Calculated properties

At the DFT-PBE level, berlinite AlPO4 (space group No. 154) (external pressure of 5 GPa) shows a volume change of -12.00 %. According to DFT-PBE, T′-Pr2CuO4 (space group I4/mmm) (at 2.5 GPa) has a volume change of -1.735 %. At the DFT-PBEsol level, hexagonal MoP (external pressure of 1.5 GPa) shows a volume change of -0.637 %. According to DFT-PBE, AuAgZn6 (space group No. 166) (external pressure of 2.5 GPa) has a volume change of -2.636 %. According to DFT-PBE, TaVSe5 (space group No. 107) (external pressure of 2 GPa) has a volume change of -5.362 %. At the DFT-PBEsol level, PbZrO2Se (space group No. 123) (external pressure of 5 GPa) shows a volume change of -4.287 %. According to DFT-PBE, LaBiSc2O6 (space group No. 156) (external pressure of 2.5 GPa) has a volume change of -2.398 %. According to DFT-PBE, Sn3Ge5 (space group P3m1) (at 0.5 GPa) has a volume change of -1.038 %. According to DFT-PBEsol, HfMoSe5 (space group I4mm) (at 2 GPa) has a volume change of -4.578 %. At the DFT-r2SCAN level, PbBiSbTe4 (space group No. 119) (external pressure of 4 GPa) shows a volume change of -8.153 %. According to DFT-PBEsol, In6P3As2Sb (space group No. 115) (external pressure of 2 GPa) has a volume change of -3.151 %. According to PBE+D3(BJ), Bi2Sr2MgCu2O8 (space group No. 139) (external pressure of 4.5 GPa) has a volume change of -4.327 %. According to rev-vdW-DF2, WSbI (space group No. 187) (external pressure of 4.5 GPa) has a volume change of -6.715 %. According to DFT (LDA), Ag2PbGeO4 (space group No. 164) (external pressure of 4 GPa) has a volume change of -3.963 %. According to DFT-PBEsol, Cu4OCl2 (space group No. 139) (external pressure of 9 GPa) has a volume change of -8.957 %. At the DFT-PBEsol level, ordered Sc0.5In0.5N (space group No. 166) (external pressure of 2 GPa) shows a volume change of -0.994 %. At the rVV10 level, ZnAl2P2I2 (space group R3m) (at 1 GPa) shows a volume change of -3.258 %. At the DFT-PBE level, HfTi2MoN4 (space group No. 156) (external pressure of 1.5 GPa) shows a volume change of -0.532 %. According to DFT-PBEsol, Li2I3 (space group No. 167) (external pressure of 2 GPa) has a volume change of -7.936 %. At the DFT-r2SCAN level, Ti3Nb3C4 (space group No. 164) (external pressure of 10 GPa) shows a volume change of -4.808 %. At the DFT-PBEsol level, AgLiCuS2 (space group No. 119) (external pressure of 8 GPa) shows a volume change of -9.142 %. At the r²SCAN+rVV10 level, Pb2Si4CGe5 (space group No. 156) (external pressure of 4.5 GPa) shows a volume change of -7.118 %. At the DFT-PBE level, Al2PBr (space group R-3m) (at 1 GPa) shows a volume change of -2.008 %. According to DFT-PBE, SnWO5 (space group I4mm) (at 9 GPa) has a volume change of -8.136 %. At the rev-vdW-DF2 level, Pb3P2As4Cl4 (space group No. 156) (external pressure of 6 GPa) shows a volume change of -15.69 %. At the DFT-PBE level, Ru2CoNiSi8 (space group No. 99) (external pressure of 3 GPa) shows a volume change of -1.813 %. At the DFT-PBE level, InAlO3 (space group No. 194) (external pressure of 6 GPa) shows a volume change of -3.027 %. According to DFT-PBEsol, IrCuAl2 (space group P4/mmm) (at 8 GPa) has a volume change of -3.950 %. At the DFT-r2SCAN level, Ta2NbCo9 (space group No. 164) (external pressure of 10 GPa) shows a volume change of -3.439 %. At the DFT-PBE level, CaRuO2Se (space group No. 123) (external pressure of 5 GPa) shows a volume change of -4.644 %. According to DFT-r2SCAN, ordered Zr0.5Ti0.5O2 (space group No. 115) (external pressure of 5 GPa) has a volume change of -2.599 %. According to DFT-r2SCAN, W2MoO9 (space group No. 123) (external pressure of 4 GPa) has a volume change of -1.555 %.